Gd3Si2O8Br (space group Ima2) / r2SCAN shifted to the HSE06 gap / RI (long-wavelength limit) 1.82 / high-frequency dielectric constant 3.32 / index of refraction at 589 nm 1.84 / birefringence Δn at long wavelengths 0.008 / 589 nm birefringence 0.008 / Abbe coefficient 59
Mg6Bi3Sb (space group Cmc21) / r2SCAN shifted to the HSE06 gap + spin-orbit coupling / RI (long-wavelength limit) 3.73 / high-frequency dielectric constant 13.9 / index of refraction at 589 nm 4.26 / birefringence Δn at long wavelengths 0.205 / 589 nm birefringence 0.131 / photon energy hν at the 1 per micron onset of direct absorption 0.40 eV
trirutile Ta₂VO₆ / r2SCAN+U shifted to the HSE06 gap / RI (long-wavelength limit) 2.44 / high-frequency dielectric constant 5.96 / index of refraction at 589 nm 2.82 / birefringence Δn at long wavelengths 0.163 / 589 nm birefringence 0.577 / photon energy hν at the 1 per micron onset of direct absorption 1.76 eV
Mn₇SbO₈(AsO₄) (space group Imma, No. 74) / r2SCAN+U shifted to the HSE06 gap / RI (long-wavelength limit) 1.94 / high-frequency dielectric constant 3.77 / index of refraction at 589 nm 2.00 / birefringence Δn at long wavelengths 0.016 / 589 nm birefringence 0.015 / photon energy hν at the 1 per micron onset of direct absorption 3.11 eV; vs observed: refractive index = 1.95 (manganostibite, at 589 nm, single value)
C₉H₁₁N₃O₃S₂ (space group P-1, No. 2) / r2SCAN+rVV10 shifted to the HSE06 gap / RI (long-wavelength limit) 1.81 / high-frequency dielectric constant 3.27 / index of refraction at 589 nm 1.86 / birefringence Δn at long wavelengths 0.361 / 589 nm birefringence 0.422 / Abbe coefficient 21
PtS (platinum(II) sulfide) (space group P4₂/mmc, No. 131) / r2SCAN shifted to the HSE06 gap / RI (long-wavelength limit) 3.28 / high-frequency dielectric constant 10.7 / index of refraction at 589 nm 3.76 / birefringence Δn at long wavelengths 0.526 / 589 nm birefringence 0.886 / photon energy hν at the 1 per micron onset of direct absorption 2.13 eV
praseodymium aluminum americium oxide Pr₃Al₄AmO₁₂ (space group C2, No. 5) / r2SCAN shifted to the HSE06 gap / RI (long-wavelength limit) 1.96 / high-frequency dielectric constant 3.83 / index of refraction at 589 nm 1.99 / birefringence Δn at long wavelengths 0.041 / 589 nm birefringence 0.073 / Abbe coefficient 27
TlIn2WF8 (space group C2/m) / r2SCAN+U shifted to the HSE06 gap / RI (long-wavelength limit) 2.55 / high-frequency dielectric constant 6.48 / birefringence Δn at long wavelengths 1.793 / 589 nm birefringence 1.225 / photon energy hν at the 1 per micron onset of direct absorption 1.01 eV / calculated E_onset − E_g 0.12 eV
YTaO₄ (yttrium tantalate) (space group Cmc2₁, No. 36) / r2SCAN shifted to the HSE06 gap / RI (long-wavelength limit) 2.04 / high-frequency dielectric constant 4.15 / index of refraction at 589 nm 2.08 / birefringence Δn at long wavelengths 0.032 / 589 nm birefringence 0.035 / Abbe coefficient 36
Cs5BiO (space group Immm) / r2SCAN+rVV10 shifted to the HSE06 gap / RI (long-wavelength limit) 2.60 / high-frequency dielectric constant 6.75 / index of refraction at 589 nm 2.95 / birefringence Δn at long wavelengths 0.085 / 589 nm birefringence 1.000 / photon energy hν at the 1 per micron onset of direct absorption 1.04 eV
ordered Cs₁.₅Rb₀.₅AuBi (space group Pm, No. 6) / r2SCAN+rVV10 shifted to the HSE06 gap / RI (long-wavelength limit) 2.82 / high-frequency dielectric constant 7.96 / index of refraction at 589 nm 3.91 / birefringence Δn at long wavelengths 0.559 / 589 nm birefringence 1.674 / photon energy hν at the 1 per micron onset of direct absorption 1.70 eV
InCmBr₆ (space group C2, No. 5) / r2SCAN+rVV10 shifted to the HSE06 gap / RI (long-wavelength limit) 1.96 / high-frequency dielectric constant 3.83 / index of refraction at 589 nm 2.02 / birefringence Δn at long wavelengths 0.033 / 589 nm birefringence 0.041 / Abbe coefficient 21
Ba₂Fe₂OS₂F₂ (space group I4/mmm, No. 139) / r2SCAN shifted to the HSE06 gap / RI (long-wavelength limit) 2.06 / high-frequency dielectric constant 4.26 / index of refraction at 589 nm 2.13 / birefringence Δn at long wavelengths 0.143 / 589 nm birefringence 0.180 / Abbe coefficient 21
cesium potassium copper oxide CsK₂CuO₂ (space group Pnnm, No. 58) / r2SCAN shifted to the HSE06 gap / RI (long-wavelength limit) 1.79 / high-frequency dielectric constant 3.19 / index of refraction at 589 nm 1.84 / birefringence Δn at long wavelengths 0.025 / 589 nm birefringence 0.029 / Abbe coefficient 17
BiClF₂ (space group Cmcm, No. 63) / r2SCAN shifted to the HSE06 gap + spin-orbit coupling / RI (long-wavelength limit) 2.15 / high-frequency dielectric constant 4.60 / index of refraction at 589 nm 2.24 / birefringence Δn at long wavelengths 0.443 / 589 nm birefringence 0.556 / Abbe coefficient 15
MnP₂O₇ (space group P-1, No. 2) / r2SCAN+U shifted to the HSE06 gap / RI (long-wavelength limit) 1.88 / high-frequency dielectric constant 3.54 / index of refraction at 589 nm 1.95 / birefringence Δn at long wavelengths 0.079 / 589 nm birefringence 0.099 / Abbe coefficient 15